DFT results

r²SCAN run on AgCu2Al in P4mm finished: average DOS within approximately ±0.4 eV of the Fermi level = 0.254 states/eV per atom
LDA run on YSc7 in Fm-3m, V_Sc^0 (next to 10 Sc and 2 Y), supercell of 32 atoms finished: average DOS within approximately ±0.4 eV of the Fermi level = 1.919 states/eV per atom
optB88-vdW run on LaPt2PdSi2 in C2/m, Al_Pt, sublattice concentration 1/8 finished: average DOS within approximately ±0.4 eV of the Fermi level = 0.493 states/eV per atom
r²SCAN run on MnCo3Ga2 in P-3m1, neutral Ga vacancy (site 3 of 3), 36-atom cell (remark: doubtful) finished: average DOS within approximately ±0.4 eV of the Fermi level = 0.547 states/eV per atom, spin polarisation near the Fermi level = 19.25 %, cell spin magnetic moment = 28.15 μ_B, maximum site-projected spin moment = 3.392 μ_B
r²SCAN run on Y2Ni4GeAs3 in P-4m2 finished: average DOS within approximately ±0.4 eV of the Fermi level = 0.471 states/eV per atom
PBEsol run on AgCu8Se6 in R-3 finished: average DOS within approximately ±0.4 eV of the Fermi level = 0.494 states/eV per atom
HSE06 run on Ni3Si in Pm-3m, Bi substituting for Si, 1 in 8 finished: average DOS within approximately ±0.4 eV of the Fermi level = 0.307 states/eV per atom
HSE06 run on Hf2Ni2Si3 in P21/m, Ge_Si (3-fold site), sublattice concentration 1/12 finished: average DOS within approximately ±0.4 eV of the Fermi level = 0.269 states/eV per atom
r²SCAN run on A15 Ta3Au in Pm-3n, In substituting for Au, 1 in 8 finished: average DOS within approximately ±0.4 eV of the Fermi level = 1.025 states/eV per atom
HISS run on MgLa2Rh4Si3 in P-4m2 finished: average DOS within approximately ±0.4 eV of the Fermi level = 0.433 states/eV per atom
WC run on BaZnGe3 in I4mm finished: average DOS within approximately ±0.4 eV of the Fermi level = 0.320 states/eV per atom
HSE06 run on MgZr2In5 in Pbam finished: average DOS within approximately ±0.4 eV of the Fermi level = 0.341 states/eV per atom
LDA run on Ca2ScMoO6 in C2/m, N substituting for O (4-fold site), 8.33% N finished: average DOS within approximately ±0.4 eV of the Fermi level = 0.279 states/eV per atom, cell spin magnetic moment = 0.000 μ_B, maximum site-projected spin moment = 0.000 μ_B
rVV10 run on Hf2Zr2S7Te in Pm, Cl substituting for S (site 3 of 7), 1 in 14 finished: average DOS within approximately ±0.4 eV of the Fermi level = 0.297 states/eV per atom
r2SCAN+rVV10+SOC run on orthorhombic W2C, P_C, with 12.5% phosphorus finished: average DOS within approximately ±0.4 eV of the Fermi level = 0.487 states/eV per atom
revTPSS run on ordered Sr0.5Ca0.5HfSb2 in P2/m finished: average DOS within approximately ±0.4 eV of the Fermi level = 0.253 states/eV per atom
r²SCAN run on IrRh in R-3m, neutral Rh vacancy, 32-atom cell finished: average DOS within approximately ±0.4 eV of the Fermi level = 1.126 states/eV per atom
r²SCAN run on PdNiAuIn2 in P3m1, Au_Ni^0 (next to 1 Au, 7 In and 3 Ni), supercell of 30 atoms finished: average DOS within approximately ±0.4 eV of the Fermi level = 0.414 states/eV per atom
r2SCAN+SOC run on ZrIr2Pd in P4/mmm, V_Pd^0, supercell of 32 atoms finished: average DOS within approximately ±0.4 eV of the Fermi level = 0.706 states/eV per atom
MS2 run on ordered CaHf1.5Zr0.5Ir2 in C222 finished: average DOS within approximately ±0.4 eV of the Fermi level = 0.606 states/eV per atom
r2SCAN+rVV10 run on Ta2Se in P4/nmm, Na_Ta (13-fold site), sublattice concentration 1/16 finished: average DOS within approximately ±0.4 eV of the Fermi level = 0.419 states/eV per atom
r2SCAN+D3(BJ) run on Mg6Pt5Ag in P2/m finished: average DOS within approximately ±0.4 eV of the Fermi level = 0.229 states/eV per atom
BEEF-vdW run on HfCoAs in Pnma, neutral H interstitial, 24-atom cell finished: average DOS within approximately ±0.4 eV of the Fermi level = 0.486 states/eV per atom
r2SCAN+SOC run on CaPd2Sb in Pnma, Ba_Ca, sublattice concentration 1/8 finished: average DOS within approximately ±0.4 eV of the Fermi level = 0.305 states/eV per atom